Simulation summary

Calculations on an AuZr(110) slab [P4/mmm] (10.7 Å thick film) with GGA-PBEsol yield a surface energy per unit area of 1.59 J/m^2.

Calculations on a SnPdAuAg(110) slab [F4̄3m] (9.2 Å thick film) with GGA-PBEsol (remark: doubtful) yield an electronic density of states near the Fermi level (within about 0.2 eV) of 0.342 states/eV per atom.

Calculations on BiAuPtBaSb [P2₁/m] with GGA-PBEsol yield a volume of 25.7 A^3/atom.

With GGA-PBEsol, we obtain for RbK2TiCl6 [R-3] an elastic stiffness coefficient c44 of 5.82 GPa, a largest normal-mode wavenumber at the simulation cell's Brillouin-zone center of 289.6 cm^-1, a largest atomic spin magnetic moment of 0.830 Bohr magnetons, an energy relative to the composition-weighted average of K₃TiCl₆ and Rb₃TiCl₆ in their R3̄ forms of 6.707 meV/atom, a Poisson's ratio from the Hill-averaged bulk and shear moduli of 0.340 and a speed of sound (longitudinal, polycrystalline) of 3.258 km s⁻¹.

Calculations on a neutral Se interstitial in CsKSeF6 [P312] (27-atom cell, from the pure elements) with MACE-MPA-0 (machine-learned potential) yield an E_form of 2.62 eV.

Calculations on a neutral nitrogen-site vacancy (5-fold site) in Hf₆ScN₈ [Fm3̄m] (60 atoms per supercell) with r²SCAN yield an electronic density of states near the Fermi level (within about 0.4 eV) of 0.171 states/eV per atom.

With HSE, we obtain for a Ru₇Nb₆(101̄1) slab [R3̄m] (13.1 Å thick film) an electronic density of states near the Fermi level (within about 0.2 eV) of 0.669 states/eV per atom.

With GGA-PBEsol, we obtain for PbAl₇Ir₄Ta₄ [C2/m] (two widely spaced dopants) (remark: doubtful) a pair interaction energy E_int (negative values indicate attraction) of -0.010 eV.

Calculations on a rhenium dopant on a vanadium site in A15 AuV₃ (1 out of 24) with LDA yield an electronic density of states near the Fermi level (within about 0.4 eV) of 1.387 states/eV per atom, a spin polarization ratio near the Fermi energy of 2.73 %, a net magnetic moment of the simulation cell (spin only) of 5.25 Bohr magnetons and a largest atomic spin magnetic moment of 0.412 Bohr magnetons.

With PET-MAD-S 1.6 (machine-learned potential), we obtain for a bismuth dopant on a tin site in Sn₂TaHfS₈ [C2/m] (1 out of 4) (remark: doubtful: it includes the strain energy of another functional's geometry) a ΔE_sub of 1.46 eV.

Calculations on a neutral sulfur-site vacancy in ZnMgSSe [P6₃mc] (32-atom supercell, elemental reference states) with MS1 (remark: doubtful: it includes the strain energy of another functional's geometry) yield an E_form of 4.09 eV.

With r²SCAN, we obtain for the (001) surface of AuBiTe [P213] (6.9 Å film) an ionization energy of 4.77 eV.

Calculations on a Cu₈Se(100) slab [I4/mmm] (15.6 Å thick film) with optPBE-vdW (remark: doubtful: it includes the strain energy of another functional's geometry) yield a surface energy per unit area of 0.93 J/m^2.

With HSE12s, we obtain for Mo₈Ta [I4/mmm] an electronic density of states near the Fermi level (within about 0.2 eV) of 0.409 states/eV per atom.

With HSE, we obtain for FeMgPO₅ [P1] a calculated max. energy gap near E_F of 3.411 eV, a calculated E_gap (HOMO-LUMO) of 3.411 eV and a largest atomic spin magnetic moment of 4.191 Bohr magnetons.

With HLE17, we obtain for the (001) facet of platinum disulphide (PtS₂) [Fd3̄m] (12.5 Å thick film) a calculated smallest valence-to-conduction band gap at the same k-point of 0.380 eV.